DFT results

[transition-state theory on r²SCAN+rVV10 (no better than guessing on published processes)] bare Cu(111) as against amorphous SiO₂ with 4.1 × 10¹⁴ OH/cm², initial uptake of isopropoxodimethylaluminium after the inhibitor acetic acid (100 Pa; a layer with a one-molecule gap in each cell wherever it stays), precursor partial pressure 10 Pa (remark: this method missed its lab check on sticking probabilities; first steps on ideal surfaces, not a film's selectivity; one patch of a glass that a learned potential made; the reference surface relaxed to a lower form; the slab has a lower form; this approach missed its lab check on selectivity; uptake on Cu(111) may be too low): log10 of the relative uptake rate on Cu(111) versus SiO₂ at 150 °C = 0.0, log10 of the relative uptake rate on Cu(111) versus SiO₂ at 250 °C = -0.1